Calculated properties

We ran r2SCAN+D4 on 6H-CSi and found that its calculated bandgap energy is 2.4 eV. Experimentally, it has a band gap of 3.03 eV (6H).